Calculated properties

- K2ThSeS2 in C2/m: r2SCAN+rVV10 band center ε_4p − E_VBM of occupied Se states -0.79 eV, n(S 3p) per atom summed over filled states 4.9, band center ε_3p − E_VBM of occupied S states -1.12 eV
- MgCuAl in Cmcm: DFT (r2SCAN) calculated E_gap 0.0 eV
- Y2Ni3RuGa4 in P-4m2, 99Ru Mössbauer spectrum: DFT (r2SCAN) Ru isomer shift δ (vs. Ru metal) -0.28 mm/s, e²qQ for Ru 0.50 mm/s, V_zz(Ru) 6.49 ×10²¹ V/m², EFG asymmetry (Ru) 0.00
- La₂YBi₃ in I4/mmm: r2SCAN+rVV10 reflectance at 450 nm 40 %, reflectance at 550 nm 40 %, reflectance at 633 nm 39 %, reflectance at 650 nm 39 %
- Li₂AgZrF₈ in I4̄: DFT (r2SCAN) site-projected magnetic moment of Ag 0.61 Bohr magnetons
- Ba4LaSe5 in I4/mmm: r2SCAN+rVV10 L* (CIELAB colour) 43, a* 0.00, CIELAB yellow-blue coordinate b* -12, colour coordinate C* (CIELAB) 12
- CsLiCd₃O₄ in Cm: DFT (r2SCAN) m_n* at 9° to the bc-plane normal 0.26 mₑ, electron mass parallel to the b-axis 0.28 mₑ, electron effective mass at 9° from the c axis 0.33 mₑ
- FeCr₂V₃(PO₄)₆ in P1: r2SCAN+U average QTAIM atomic volume of Fe 7.5 Å^3, average QTAIM atomic volume of Cr 8.8 Å^3, average QTAIM atomic volume of V 7.8 Å^3, average QTAIM atomic volume of P 2.8 Å^3, average QTAIM atomic volume of O 14.7 Å^3
- CeCr(PO₄)₂ in P3̄: r2SCAN+U K/μ 1.18, v_l 5.78 km s⁻¹, transverse sound velocity 3.64 km s⁻¹, Debye velocity 4.01 km s⁻¹, Debye temperature T_D 524 K, κ_min 1.4 W/mK
- Ba₃Au₂In in P4/mmm: DFT (r2SCAN) ε_2^inter(3 eV) 3.3, ε_2^inter(5 eV) 4.8
- TlCuFeBr₅ in C2/c: r2SCAN+U+rVV10 minimum copper–bromine bond distance d_min 2.41 Å, minimum iron–bromine bond distance d_min 2.42 Å, minimum thallium–bromine bond distance d_min 3.33 Å
- W2Rh2Pt in C2/c: DFT (r2SCAN) n(W 5d) per atom summed over filled states 4.9, occupied W 5d band center relative to the Fermi level -3.08 eV, n(Rh 4d) per atom summed over filled states 8.2, occupied Rh 4d band center relative to the Fermi level -3.28 eV, n(Pt 5d) per atom summed over filled states 8.8, occupied Pt 5d band center relative to the Fermi level -4.38 eV